DFT results

When the (11-20) surface of HfTi2Nb4Mo (R-3m) is calculated with DFT-PBEsol, the work function Φ is 4.53 eV.
When cubic WMo₂Re(331) surface (Fm3̄m) is calculated with DFT-r2SCAN, the work function Φ is 4.40 eV.
We ran r2SCAN+rVV10 on trigonal Bi₂In₂Te₅(0001) surface (P3̄m1) and found that its work function Φ is 5.02 eV.
When hexagonal Zr₂S(202̄1) surface (P6₃/mmc) is calculated with DFT-r2SCAN, the work function Φ is 3.99 eV.